Simulation summary

Al2O3 [R-3c, #167], (01-12) cleavage with H occupying interstitial sites on the fracture plane, structure type: corundum, Γ_H = 8.2 nm⁻² (2 per primitive planar cell), cell charge q = 0, atomic layer spacing at the cut 1.35 Å, O/O termination | HSE06 on r²SCAN geometries (remark: not checked against measurements; may depend on the slab's thickness) | change in the relaxed work of separation per H atom (its segregation energy from the crystal to the new surface, negative if it embrittles): -1.70 eV | relative change in the relaxed work of separation (from the pure crystal's): -61.3 % | relaxed work of separation (both faces together): 1.407 J/m²
Cu [Fm-3m, #225], (111) cleavage with H occupying interstitial sites on the fracture plane, 36.17 H atoms/nm² (2 per primitive in-plane cell), charge-neutral supercell, cleaved between atomic layers 2.06 Å apart | PBEsol on rescaled r²SCAN geometries (remark: the guests by themselves already part the crystal) | change in the relaxed work of separation per H atom (its segregation energy from the crystal to the new surface, negative if it embrittles): -0.55 eV | relative change in the relaxed work of separation (from the pure crystal's): -97.9 %
Mo [Im-3m], cleavage through a sheet of interstitial H in the (100) plane, 10.07 H per nm² or 1 per primitive cell of the plane, neutral cell, cut between atomic planes 1.58 Å apart | PBEsol on rescaled r²SCAN geometries (remark: may be of another magnetic state; may depend on the slab's thickness) | change in the relaxed work of separation per H atom (its segregation energy from the crystal to the new surface, negative if it embrittles): -1.13 eV | relative change in the relaxed work of separation (from the pure crystal's): -25.9 %
Al [Fm-3m, #225], (111) cleavage with H occupying interstitial sites on the fracture plane, hydrogen sheet concentration 1.61/nm², equivalent to 1 in every 9 primitive planar cells, neutral supercell, split at an interlayer distance of 2.30 Å | r²SCAN+rVV10 on r²SCAN geometries | change in the relaxed work of separation per H atom (its segregation energy from the crystal to the new surface, negative if it embrittles): -0.58 eV | relative change in the relaxed work of separation (from the pure crystal's): -6.9 %
Co [P63/mmc], cleavage through a sheet of interstitial H in the (0001) plane, 38.25 H per nm² or 2 per primitive cell of the plane, neutral cell, cut between atomic planes 1.98 Å apart | RPBE on rescaled PBEsol geometries | change in the relaxed work of separation per H atom (its segregation energy from the crystal to the new surface, negative if it embrittles): -0.59 eV | relative change in the relaxed work of separation (from the pure crystal's): -90.5 %
AlN [P63mc, #186], (10-10) cleavage with H occupying interstitial sites on the fracture plane, wurtzite-type, 2 H per planar primitive cell (12.95 at./nm²), electrically neutral cell, fracture through the 1.79 Å gap between atomic planes, Al and N in the outermost layer of each face | PBEsol on rescaled r²SCAN geometries (remark: not checked against measurements; may depend on the slab's thickness; the guests' form in the crystal is probably only metastable) | change in the relaxed work of separation per H atom (its segregation energy from the crystal to the new surface, negative if it embrittles): -2.01 eV | relative change in the relaxed work of separation (from the pure crystal's): -88.6 % | relaxed work of separation (both faces together): 0.533 J/m²
SiC [P63mc], cleavage through a sheet of interstitial H in the (0001) plane, 4H polytype, 24.4 H per nm² or 2 per primitive cell of the plane, neutral cell, cut between atomic planes 1.89 Å apart, with Si outermost on one side and C on the other | HSE06 on r²SCAN geometries (remark: not checked against measurements; may depend on the slab's thickness; the guests by themselves already part the crystal) | change in the relaxed work of separation per H atom (its segregation energy from the crystal to the new surface, negative if it embrittles): -1.83 eV | relative change in the relaxed work of separation (from the pure crystal's): -99.1 % | relaxed work of separation (both faces together): 0.065 J/m²
InP [F-43m, #216], (110) cleavage with H occupying interstitial sites on the fracture plane, hydrogen sheet of 4.05 atoms per nm², i.e. 1 per primitive 1×1 cell, uncharged cell, split between atomic planes separated by 2.09 Å, each half ending in indium and phosphorus | r²SCAN+rVV10 on r²SCAN geometries (remark: not checked against measurements) | change in the relaxed work of separation per H atom (its segregation energy from the crystal to the new surface, negative if it embrittles): -1.30 eV | relative change in the relaxed work of separation (from the pure crystal's): -50.0 % | relaxed work of separation (both faces together): 0.840 J/m²